DFT results

Crystal; Space group; System; Functional; Remark; Result
rhombohedral trinickel carbide; -; Br at the C position, substituted fraction x = 1/8; HSE06; doubtful: it includes the strain energy of another functional's geometry; substitutional energy 3.3 eV
Ba2Au3Zn4Al; P-4m2; neutral Al vacancy, 40-atom cell, from the pure elements; HSE06; doubtful: it includes the strain energy of another functional's geometry; ΔEf 0.7 eV
ordered Pb2Sn0.5Ge0.5Br6; C2/m; -; HSE06; doubtful: it includes the strain energy of another functional's geometry; alloy formation enthalpy from the R-3m parent compounds Pb2SnBr6 and Pb2GeBr6 -0.871 meV atom⁻¹
GeIn2Te4; C2/m; -; HLE17; -; density of states within about 0.4 eV of the Fermi energy 0.257 states/eV per atom
Cr2Al3 (001); P4_132; 11.3 Å thick film; PBEsol; doubtful; "density of states within about 0.2 eV of the Fermi energy 0.781 states/eV per atom; maximum spin magnetic moment on a single atom 1.868 μ_B"
Sc2C (discandium carbide); P-3m1; Pt at the Sc position, substituted fraction x = 1/18; HSE06; -; density of states within about 0.4 eV of the Fermi energy 0.392 states/eV per atom
Ca4Pd3Cu; Pmm2; -; SOGGA; -; density of states within about 0.4 eV of the Fermi energy 0.382 states/eV per atom
Ta2CSe2; C2/m; -; r2SCAN+D3(BJ)-ATM; -; volume per atom 18 A^3/atom
UCd2O5; C2/c; neutral U interstitial, 32-atom cell; r2SCAN; -; "net spin magnetization integrated over the cell 6.001 μ_B; maximum spin magnetic moment on a single atom 1.635 μ_B"
TiV2; -; slab model of the (110) surface, roughly 9 Å in thickness, outermost Ti sites occupied by Hf; PBEsol+DMFT; -; calculated electronic band gap 0.0 eV
Ti3Pt3GeSi2; Imm2; neutral Ti vacancy (site 2 of 2), simulation box of 36 atoms; r2SCAN; -; "mean outward NN displacement Δr around the defect -0.055 Å; max. displacement of host atoms 0.084 Å"
CrSnO4; I-4m2; (100) surface, 7.6 Å film; BEEF-vdW; -; net magnetic moment μ 0.3 μ_B/atom
ordered Zr2CTe0.5Se0.5 (11-20); P-6m2; 6.9 Å thick film; HSEsol; doubtful: it includes the strain energy of another functional's geometry; surface energy σ 2.1 J/m^2
TiVN; P3m1; -; PBEsol; -; "density of states within about 0.2 eV of the Fermi energy 0.421 states/eV per atom; mean Fermi speed 2.175 10⁵ m/s; isotropic shear modulus μ (Hill approximation) 125.4 GPa; VRH Young's modulus 317.6 GPa; elastic constant C11 443.8 GPa; elastic constant C12 125.0 GPa"
Ni2AgZnF8; Cmmm; neutral F vacancy (next to 1 Ag, 1 F and 2 Ni), simulation box of 24 atoms; PBEsol; not the ground state; "density of states within about 0.4 eV of the Fermi energy 0.570 states/eV per atom; DOS spin polarization near EF -44.81 %; net spin magnetization integrated over the cell 7.946 μ_B; maximum spin magnetic moment on a single atom 1.689 μ_B"
TaPt (110); Cmcm; 10.8 Å thick film; r2SCAN; -; surface energy σ 2.2 J/m^2
V2MoRu; P4/mmm; neutral vanadium-on-Ru antisite, simulation box of 32 atoms; r2SCAN+SOC; -; density of states within about 0.4 eV of the Fermi energy 0.575 states/eV per atom
VSn2S2Se4; Cm; sheet, 2 layers; HSEsol; -; net magnetic moment μ 0.1 μ_B/atom
Cu2HfS2Se (100); C2/m; 9.2 Å thick film; r2SCAN; -; CBM depth below vacuum 3.7 eV
HfIrSn (110); F-43m; 11.1 Å thick film; optB88-vdW; doubtful: it includes the strain energy of another functional's geometry; surface energy σ 1.7 J/m^2
Sc6FeZn5 (001); Immm; 6.9 Å thick film; HSE06; -; electron work function 3.8 eV
MgHfZrAg; -; slab model of the (110) surface, roughly 9 Å in thickness, outermost Ag sites occupied by Zn; LDA; -; electron work function 3.9 eV
YPtZnAl2 (100); I4mm; 8.2 Å thick film; PBEsol; -; electron work function 4.2 eV
TaWGeSi3; P4mm; Zr substituting for W, 1 in 4; r2SCAN+SOC; -; density of states within about 0.4 eV of the Fermi energy 0.250 states/eV per atom